Relaxed structures from a DFT study of interstitial Cu at the Ga core of the 30° Shockley partial in GaP (F-43m)

They can include metastable forms and reference structures, such as a clean host or a free molecule. Learned potentials proposed many of the starting structures, and made any amorphous part.

The defect in the dipole's cell (CuGa288P288, charge -3), relaxed in r2SCAN:
577
Lattice="20.6184 -18.908 0.9328 19.5518 18.908 -0.8187 0 0 15.4207" pbc="T T T"
P 12.016 9.034 -0.336
Ga 27.629 9.867 -0.278
P 16.532 5.888 -0.173
Ga 25.439 6.693 -0.19
P 18.742 9.031 -0.155
P 25.418 9.044 -0.198
Ga 14.256 9.812 -0.222
P 14.282 12.183 -0.201
P 21.073 2.741 -0.063
Ga 16.58 3.523 -0.109
Ga 23.281 3.537 -0.082
P 23.226 5.893 -0.139
Ga 18.759 6.67 -0.14
Ga 20.97 9.821 -0.147
P 20.978 12.178 -0.115
Ga 16.526 12.96 -0.126
Ga 23.206 12.978 -0.142
P 23.237 15.328 -0.067
Ga 21.185 0.382 0.045
P 16.582 15.322 -0.045
Ga 18.83 16.124 -0.015
P 12.343 -0.422 0.078
Ga 12.435 -2.772 0.226
Ga 25.816 -2.763 0.246
P 28.16 -6.693 0.404
Ga 10.297 -5.931 0.397
P 10.262 -3.61 0.381
P 30.412 -3.492 0.418
Ga 30.398 -5.88 0.498
P 8.075 -6.71 0.571
Ga 5.913 -2.758 0.713
Ga 32.677 -2.752 0.797
Ga 3.852 0.372 0.932
P 6.014 -0.421 0.993
P 32.762 -0.374 1.084
P 39.602 -0.416 1.074
Ga 37.427 0.399 1.118
P 4.085 2.742 1.184
Ga 6.381 3.463 1.315
Ga 33.159 3.62 1.425
P 6.402 5.857 1.368
P 33.2 5.961 1.463
Ga 8.651 6.629 1.518
P 30.942 2.9 1.609
Ga 28.756 6.748 1.608
P 28.746 9.084 1.624
Ga 10.893 9.835 1.569
P 9.046 -0.548 1.724
P 10.978 2.669 1.653
Ga 13.191 3.498 1.74
P 13.161 5.875 1.665
P 26.559 5.909 1.729
Ga 15.392 6.663 1.741
P 15.385 9.032 1.718
Ga 24.304 9.829 1.739
P 17.727 2.743 1.838
Ga 26.602 3.553 1.793
P 19.887 5.886 1.795
Ga 22.106 6.677 1.789
P 22.083 9.031 1.776
Ga 17.62 9.814 1.77
P 17.636 12.177 1.802
P 24.303 12.175 1.77
Ga 19.872 12.968 1.822
P 28.834 -0.409 1.929
P 24.401 2.747 1.851
Ga 19.942 3.527 1.853
P 19.917 15.327 1.901
Ga 22.156 16.133 1.884
P 15.661 -0.405 1.967
P 22.314 -0.411 1.985
Ga 11.154 0.297 1.992
Ga 17.855 0.383 1.962
Ga 24.514 0.389 1.963
P 18.011 -16.142 2.117
Ga 20.248 -15.351 2.099
P 20.231 -3.55 2.104
Ga 15.76 -2.761 2.096
Ga 22.45 -2.77 2.117
P 20.302 -12.988 2.17
Ga 15.87 -12.175 2.212
Ga 22.543 -12.212 2.195
P 15.869 -9.824 2.231
P 22.554 -9.846 2.213
Ga 18.092 -9.044 2.198
P 18.067 -6.688 2.175
P 24.777 -6.708 2.234
Ga 13.609 -5.905 2.22
Ga 20.288 -5.909 2.171
P 13.565 -3.558 2.156
P 26.962 -3.552 2.215
Ga 11.422 -9.055 2.326
Ga 24.794 -9.078 2.271
P 11.406 -6.721 2.313
Ga 27.009 -5.919 2.304
Ga 9.174 -2.766 2.327
Ga 29.19 -2.734 2.264
Ga 30.863 0.654 2.281
P 29.28 -9.885 2.407
P 31.529 -6.686 2.457
Ga 6.97 -5.925 2.525
Ga 33.778 -5.923 2.646
P 6.976 -3.6 2.603
P 33.824 -3.55 2.721
Ga 36.091 -2.784 2.816
P 2.711 -0.409 2.847
Ga 0.533 0.392 2.909
P 36.268 -0.415 2.996
Ga 7.332 0.275 3.03
Ga 34.091 0.412 3.096
P 7.513 2.673 3.263
P 34.236 2.777 3.312
Ga 32.095 6.748 3.41
Ga 9.786 3.417 3.52
P 9.781 5.824 3.477
P 29.857 6.032 3.537
P 12.017 9.034 3.521
Ga 29.871 3.715 3.555
Ga 12.011 6.647 3.568
Ga 14.255 9.82 3.632
Ga 27.635 9.853 3.575
P 14.364 2.733 3.7
P 27.72 2.759 3.712
Ga 16.581 3.522 3.747
P 16.533 5.887 3.683
P 23.229 5.891 3.715
Ga 18.759 6.669 3.716
Ga 25.443 6.694 3.663
P 18.742 9.03 3.7
P 25.419 9.043 3.656
Ga 20.97 9.82 3.708
P 14.275 12.194 3.655
P 20.979 12.177 3.739
Ga 16.52 12.969 3.729
Ga 23.207 12.977 3.713
P 21.072 2.74 3.792
Ga 23.28 3.534 3.773
P 16.568 15.334 3.812
P 23.239 15.326 3.787
Ga 18.817 16.129 3.84
P 12.343 -0.423 3.934
P 18.987 -0.404 3.904
P 25.589 -0.413 3.929
Ga 14.52 0.37 3.877
Ga 21.19 0.382 3.899
Ga 27.772 0.376 3.876
P 21.34 -16.147 4.019
Ga 23.602 -15.369 4.046
P 16.891 -3.546 4.033
Ga 19.099 -2.762 4.018
Ga 16.912 -15.344 4.057
P 16.964 -12.982 4.125
P 23.652 -12.999 4.124
Ga 19.195 -12.2 4.103
P 19.203 -9.838 4.124
Ga 21.434 -9.061 4.135
P 14.731 -6.688 4.145
P 21.412 -6.698 4.11
Ga 16.944 -5.901 4.099
Ga 23.642 -5.924 4.144
P 23.584 -3.561 4.068
Ga 12.435 -2.774 4.082
Ga 25.807 -2.767 4.109
Ga 25.91 -12.245 4.214
P 25.922 -9.863 4.213
P 12.539 -9.822 4.242
Ga 14.756 -9.035 4.166
P 10.263 -3.612 4.237
Ga 28.163 -9.072 4.309
P 28.167 -6.684 4.256
Ga 10.297 -5.934 4.252
Ga 30.405 -5.855 4.345
P 30.428 -3.458 4.255
P 8.077 -6.72 4.425
Ga 5.914 -2.757 4.567
Ga 32.717 -2.75 4.655
P 6.017 -0.421 4.845
Ga 3.858 0.373 4.784
Ga 30.983 0.625 4.771
P 39.554 -0.408 4.925
P 33.032 -0.418 5.032
Ga 37.356 0.396 4.978
P 4.087 2.743 5.038
Ga 6.383 3.465 5.169
P 6.403 5.858 5.223
Ga 33.178 3.626 5.27
P 33.208 5.966 5.315
P 30.983 2.877 5.426
Ga 8.652 6.63 5.373
Ga 10.891 9.842 5.422
P 10.978 2.669 5.508
P 13.161 5.875 5.521
Ga 28.753 6.757 5.492
P 28.745 9.091 5.493
P 9.046 -0.547 5.58
Ga 13.191 3.498 5.595
Ga 26.598 3.555 5.626
P 26.557 5.912 5.586
Ga 15.391 6.664 5.594
Ga 22.109 6.675 5.643
P 15.385 9.033 5.57
P 22.084 9.031 5.632
Ga 17.62 9.815 5.623
Ga 24.305 9.827 5.595
P 24.303 12.174 5.626
P 17.73 2.743 5.695
P 24.398 2.747 5.708
Ga 19.945 3.526 5.71
P 19.889 5.886 5.651
P 17.637 12.178 5.652
Ga 19.872 12.97 5.674
P 19.917 15.328 5.749
Ga 22.156 16.134 5.734
P 15.665 -0.404 5.824
P 29.051 -0.349 5.765
Ga 11.153 0.297 5.848
Ga 17.861 0.383 5.819
Ga 24.492 0.388 5.839
P 22.3 -0.412 5.851
P 17.994 -16.144 5.972
Ga 20.237 -15.354 5.953
P 20.298 -12.989 6.025
Ga 22.541 -12.212 6.049
P 18.067 -6.688 6.031
Ga 20.288 -5.909 6.027
P 13.566 -3.557 6.012
P 20.229 -3.551 5.96
Ga 15.762 -2.761 5.952
Ga 22.447 -2.77 5.975
Ga 15.875 -12.172 6.066
P 15.872 -9.822 6.085
P 22.556 -9.844 6.068
Ga 24.798 -9.072 6.125
Ga 18.093 -9.043 6.053
P 24.786 -6.699 6.088
Ga 13.61 -5.904 6.077
P 26.989 -3.53 6.065
Ga 29.224 -2.694 6.107
Ga 11.422 -9.053 6.185
P 11.407 -6.72 6.17
Ga 27.022 -5.903 6.157
Ga 9.174 -2.766 6.181
P 29.281 -9.883 6.261
P 31.526 -6.676 6.309
Ga 6.97 -5.926 6.377
Ga 33.776 -5.919 6.512
P 6.976 -3.6 6.457
P 33.818 -3.549 6.6
Ga 36.083 -2.772 6.684
P 2.711 -0.408 6.69
Ga 0.533 0.393 6.745
P 36.25 -0.405 6.907
Ga 7.33 0.275 6.884
Ga 34.058 0.434 7.007
P 7.513 2.673 7.118
P 34.234 2.793 7.177
P 9.78 5.825 7.332
Ga 32.096 6.733 7.265
Ga 9.785 3.417 7.375
Ga 29.883 3.609 7.384
P 29.876 5.958 7.383
Ga 12.01 6.648 7.423
P 12.016 9.036 7.374
Ga 27.629 9.867 7.432
P 16.533 5.888 7.537
Ga 25.442 6.69 7.521
P 25.42 9.042 7.513
Ga 14.257 9.814 7.487
P 14.282 12.185 7.508
P 14.364 2.734 7.554
P 27.707 2.776 7.557
Ga 16.58 3.524 7.601
Ga 23.287 3.535 7.631
P 23.229 5.892 7.573
Ga 18.759 6.671 7.57
P 18.741 9.032 7.554
Ga 20.969 9.822 7.562
P 20.977 12.179 7.594
Ga 16.526 12.963 7.581
Ga 23.206 12.979 7.568
P 23.235 15.329 7.642
Ga 14.519 0.371 7.731
Ga 27.865 0.427 7.656
P 21.078 2.741 7.652
P 16.582 15.325 7.659
Ga 18.828 16.126 7.692
P 12.342 -0.422 7.789
P 18.991 -0.404 7.767
P 25.664 -0.4 7.753
Ga 21.194 0.382 7.767
P 21.339 -16.146 7.869
Ga 23.601 -15.368 7.898
Ga 16.91 -15.339 7.919
P 23.596 -3.553 7.921
P 16.891 -3.547 7.889
Ga 12.435 -2.772 7.937
Ga 19.1 -2.762 7.875
P 16.966 -12.978 7.982
P 23.652 -12.998 7.978
Ga 19.196 -12.197 7.959
P 19.206 -9.835 7.979
Ga 21.437 -9.057 7.99
Ga 14.755 -9.04 8.022
P 14.731 -6.691 8.001
P 21.418 -6.694 7.964
Ga 16.944 -5.902 7.955
Ga 23.649 -5.917 7.998
Ga 25.822 -2.757 7.954
Ga 25.91 -12.244 8.068
P 25.922 -9.862 8.068
P 12.538 -9.833 8.097
P 28.167 -6.683 8.111
Ga 10.297 -5.931 8.107
P 10.262 -3.61 8.091
P 30.419 -3.458 8.114
Ga 28.163 -9.071 8.164
Ga 30.404 -5.853 8.201
P 8.075 -6.71 8.282
Ga 5.912 -2.758 8.421
Ga 32.689 -2.718 8.524
Ga 3.848 0.373 8.637
P 6.011 -0.42 8.699
P 39.601 -0.414 8.775
Ga 37.423 0.398 8.815
P 32.873 -0.362 8.903
P 4.084 2.743 8.892
Ga 6.381 3.465 9.024
Ga 33.174 3.617 9.141
P 6.402 5.858 9.077
P 33.206 5.96 9.177
Ga 8.652 6.631 9.227
P 30.957 2.902 9.32
Ga 28.76 6.751 9.317
P 28.748 9.087 9.334
Ga 10.892 9.842 9.277
P 9.043 -0.547 9.434
P 10.978 2.67 9.363
Ga 13.19 3.498 9.45
P 13.161 5.876 9.375
P 26.564 5.909 9.442
Ga 15.391 6.663 9.45
P 15.385 9.032 9.426
Ga 24.304 9.829 9.449
P 17.727 2.744 9.548
Ga 26.613 3.551 9.5
P 19.887 5.888 9.505
Ga 22.106 6.678 9.498
P 22.083 9.033 9.486
Ga 17.62 9.815 9.479
P 17.636 12.178 9.51
P 24.302 12.176 9.48
Ga 19.872 12.97 9.531
P 28.893 -0.4 9.634
P 24.413 2.746 9.566
Ga 19.942 3.529 9.563
P 19.916 15.328 9.608
Ga 22.155 16.134 9.593
P 15.66 -0.404 9.678
P 22.346 -0.406 9.703
Ga 11.152 0.298 9.702
Ga 17.854 0.384 9.673
Ga 24.56 0.389 9.684
P 18.009 -16.142 9.824
Ga 20.245 -15.351 9.807
P 20.238 -3.546 9.815
Ga 15.76 -2.76 9.807
Ga 22.459 -2.766 9.829
P 20.303 -12.987 9.879
Ga 15.874 -12.174 9.923
Ga 22.544 -12.211 9.904
P 15.873 -9.822 9.942
P 22.556 -9.844 9.923
Ga 18.095 -9.042 9.908
P 18.071 -6.686 9.886
P 24.782 -6.704 9.944
Ga 13.609 -5.904 9.931
Ga 20.292 -5.906 9.882
P 13.565 -3.557 9.866
P 26.973 -3.545 9.923
Ga 30.946 0.63 9.857
Ga 11.423 -9.053 10.037
Ga 24.797 -9.074 9.98
P 11.407 -6.719 10.023
Ga 27.015 -5.913 10.013
Ga 9.173 -2.765 10.037
Ga 29.203 -2.729 9.971
P 29.281 -9.881 10.116
P 31.53 -6.676 10.162
Ga 6.969 -5.925 10.235
P 6.974 -3.599 10.312
Ga 33.782 -5.924 10.358
P 33.835 -3.555 10.433
Ga 36.105 -2.786 10.529
P 2.713 -0.408 10.554
Ga 0.535 0.393 10.613
P 36.337 -0.424 10.727
Ga 7.328 0.276 10.737
Ga 34.164 0.371 10.792
P 7.512 2.673 10.972
P 34.255 2.756 11.023
Ga 32.104 6.752 11.12
Ga 9.784 3.417 11.229
P 9.78 5.824 11.187
P 29.865 6.042 11.247
P 12.016 9.035 11.229
Ga 29.893 3.728 11.26
Ga 12.01 6.647 11.277
Ga 14.256 9.815 11.342
Ga 27.634 9.855 11.284
P 14.363 2.734 11.409
P 27.742 2.78 11.432
P 16.532 5.887 11.392
P 23.229 5.893 11.425
Ga 18.758 6.67 11.425
Ga 25.443 6.695 11.372
P 18.742 9.031 11.41
P 25.419 9.045 11.366
Ga 20.969 9.821 11.418
P 14.278 12.187 11.364
P 20.978 12.178 11.449
Ga 16.523 12.963 11.441
Ga 23.206 12.978 11.423
P 21.074 2.742 11.501
Ga 16.58 3.523 11.456
Ga 23.281 3.536 11.481
P 16.576 15.326 11.525
P 23.238 15.328 11.497
P 12.34 -0.422 11.644
P 18.991 -0.403 11.611
Ga 14.517 0.37 11.586
Ga 21.195 0.383 11.605
Ga 27.865 0.415 11.591
Ga 18.824 16.127 11.552
P 21.34 -16.146 11.727
P 16.892 -3.544 11.743
Ga 19.101 -2.76 11.727
P 25.666 -0.4 11.66
Ga 23.601 -15.368 11.755
Ga 16.917 -15.344 11.769
P 16.97 -12.982 11.835
P 23.653 -12.997 11.833
Ga 19.199 -12.198 11.813
P 19.207 -9.835 11.834
Ga 21.438 -9.056 11.845
P 21.419 -6.693 11.82
Ga 16.946 -5.898 11.809
P 23.599 -3.552 11.78
Ga 12.434 -2.773 11.792
Ga 25.827 -2.761 11.821
Ga 25.91 -12.244 11.924
P 25.924 -9.861 11.923
Ga 14.759 -9.032 11.876
P 14.733 -6.685 11.855
Ga 23.65 -5.917 11.855
P 10.261 -3.611 11.946
P 12.543 -9.819 11.953
Ga 28.165 -9.071 12.019
P 28.17 -6.681 11.966
Ga 10.297 -5.933 11.962
P 30.435 -3.454 11.97
P 8.077 -6.719 12.135
Ga 30.41 -5.854 12.056
Ga 5.913 -2.757 12.278
Ga 31.072 0.683 12.334
Ga 32.728 -2.755 12.364
Ga 3.856 0.374 12.494
P 6.016 -0.42 12.555
P 39.585 -0.411 12.643
P 33.089 -0.422 12.749
Ga 37.399 0.398 12.694
P 4.086 2.744 12.748
Ga 6.382 3.464 12.879
P 6.402 5.857 12.933
Ga 33.205 3.627 12.972
P 33.218 5.967 13.025
P 31.001 2.897 13.142
Ga 8.652 6.629 13.083
Ga 10.892 9.838 13.132
P 10.977 2.669 13.218
P 13.161 5.875 13.23
Ga 28.753 6.759 13.199
P 28.745 9.093 13.203
P 9.044 -0.547 13.291
Ga 13.19 3.498 13.305
Ga 26.594 3.561 13.34
P 26.556 5.916 13.295
Ga 15.391 6.663 13.305
P 15.385 9.031 13.281
P 22.083 9.032 13.341
Ga 17.62 9.813 13.335
Ga 24.304 9.828 13.305
P 24.302 12.175 13.336
P 17.728 2.743 13.403
P 24.397 2.749 13.415
Ga 19.943 3.528 13.418
P 19.888 5.887 13.36
Ga 22.107 6.677 13.352
P 17.638 12.175 13.365
Ga 19.874 12.968 13.386
Ga 22.158 16.133 13.447
P 15.663 -0.404 13.531
Ga 17.859 0.383 13.524
Ga 24.497 0.391 13.538
P 19.919 15.326 13.463
P 22.304 -0.411 13.552
P 29.159 -0.354 13.597
Ga 11.152 0.297 13.558
P 18.003 -16.142 13.684
Ga 20.243 -15.352 13.665
P 20.302 -12.987 13.736
P 18.069 -6.686 13.74
Ga 20.29 -5.907 13.737
P 13.565 -3.557 13.721
P 20.231 -3.549 13.669
Ga 15.761 -2.76 13.661
Ga 22.449 -2.769 13.682
Ga 15.882 -12.168 13.775
Ga 22.544 -12.21 13.76
P 15.875 -9.819 13.795
P 22.558 -9.842 13.778
Ga 24.799 -9.071 13.836
Ga 18.096 -9.041 13.763
P 24.789 -6.698 13.799
Ga 13.609 -5.904 13.787
P 26.996 -3.529 13.781
Ga 29.24 -2.723 13.842
Ga 11.422 -9.052 13.894
P 11.406 -6.718 13.88
Ga 27.025 -5.904 13.868
Ga 9.173 -2.766 13.892
P 29.281 -9.885 13.972
P 31.526 -6.681 14.02
Ga 6.97 -5.926 14.087
Ga 33.778 -5.93 14.22
P 6.975 -3.6 14.167
P 33.825 -3.561 14.305
Ga 36.092 -2.784 14.395
P 2.719 -0.409 14.407
Ga 0.544 0.393 14.466
P 36.295 -0.418 14.62
Ga 7.327 0.275 14.594
Ga 34.126 0.437 14.698
P 7.512 2.672 14.828
Cu 31.132 0.068 14.852
P 34.245 2.794 14.893
P 9.78 5.823 15.042
Ga 32.094 6.732 14.97
Ga 9.785 3.416 15.085
Ga 29.873 3.611 15.098
P 29.873 5.959 15.091
Ga 12.01 6.646 15.133
P 14.363 2.734 15.264
P 27.696 2.776 15.268
Ga 14.52 0.371 15.441
Ga 27.815 0.426 15.397
P 18.984 -0.405 15.47
P 25.629 -0.407 15.462
P 21.342 -16.146 15.582
Ga 23.603 -15.369 15.61
Ga 16.92 -15.336 15.631
P 23.591 -3.556 15.631
P 16.89 -3.548 15.598
Ga 19.098 -2.763 15.583
P 16.969 -12.976 15.693
P 23.652 -12.999 15.689
Ga 19.199 -12.197 15.67
P 19.206 -9.835 15.69
Ga 21.437 -9.058 15.7
Ga 14.754 -9.041 15.731
P 14.73 -6.691 15.711
P 21.416 -6.695 15.674
Ga 16.943 -5.902 15.665
Ga 23.647 -5.92 15.708
Ga 25.909 -12.247 15.779
P 25.92 -9.866 15.778
P 12.537 -9.834 15.806
Ga 28.16 -9.079 15.875
